First-principles data

[r²SCAN+SOC] monoclinic YLa₅As₆ [C2/m], neutral Y self-interstitial (Yᵢ), supercell of 36 atoms: electronic DOS in a window of about ±0.4 eV centered on the Fermi energy = 0.238 states/eV per atom
[hybrid DFT (HSE06)] Hf2ZrAgN [P2/m], P substituting for N, 1 in 6: electronic DOS in a window of about ±0.4 eV centered on the Fermi energy = 0.372 states/eV per atom
[SOGGA] B11 AgTi [P4/nmm], In substitutional on Ti (In_Ti), substituted fraction x = 1/16: electronic DOS in a window of about ±0.4 eV centered on the Fermi energy = 0.608 states/eV per atom
[hybrid DFT (HSE06)] hexagonal SnYMg₁₄ [P-6m2]: electronic DOS in a window of about ±0.4 eV centered on the Fermi energy = 0.424 states/eV per atom
[HISS] V5S4 [I4/m], I substituting for S, 1 in 12: electronic DOS in a window of about ±0.4 eV centered on the Fermi energy = 0.342 states/eV per atom
[DFT (r2SCAN)] Sc6CuTeSe [P-6]: electronic DOS in a window of about ±0.4 eV centered on the Fermi energy = 1.007 states/eV per atom, Voigt–Reuss–Hill shear modulus = 48.22 GPa, Hill Young's modulus EH = 119.9 GPa, mixing enthalpy with respect to P-62m Sc₆CuTe₂ and P-62m Sc₆CuSe₂ = 4.409 meV per atom, Poisson's ratio (Voigt–Reuss–Hill average) = 0.243, polycrystalline longitudinal elastic wave velocity vl = 5.462 km s⁻¹
[DFT (PBEsol)] A15 SnNb₃, Ge substitutional on Sn (Ge_Sn), substituted fraction x = 1/8: electronic DOS in a window of about ±0.4 eV centered on the Fermi energy = 1.125 states/eV per atom
[r²SCAN+D3(BJ)] monoclinic TiZrHf₂Te₈ [C2/m]: electronic DOS in a window of about ±0.4 eV centered on the Fermi energy = 0.315 states/eV per atom
[r²SCAN+rVV10] monoclinic V₃WSeTe₇ [Cm], neutral O interstitial (Oᵢ), supercell of 36 atoms: electronic DOS in a window of about ±0.4 eV centered on the Fermi energy = 0.358 states/eV per atom, near-EF spin polarization = 28.31 %, total spin magnetic moment of the cell = 8.677 μ_B, maximum site-projected spin moment = 1.278 μ_B
[DFT (r2SCAN)] BaZnAl3 [I4mm], Ge substituting for Al (5-fold site), 1 in 15: electronic DOS in a window of about ±0.4 eV centered on the Fermi energy = 0.307 states/eV per atom
[hybrid DFT (HSE06)] Mn2CoSn [F-43m], Zn substituting for Mn (next to 4 Co and 4 Mn), 1 in 16: electronic DOS in a window of about ±0.4 eV centered on the Fermi energy = 0.167 states/eV per atom, near-EF spin polarization = 51.28 %, total spin magnetic moment of the cell = 67.01 μ_B, maximum site-projected spin moment = 3.928 μ_B
[DFT-LDA] TiCo7 [Fm-3m]: electronic DOS in a window of about ±0.4 eV centered on the Fermi energy = 1.401 states/eV per atom, near-EF spin polarization = -32.40 %, maximum site-projected spin moment = 1.364 μ_B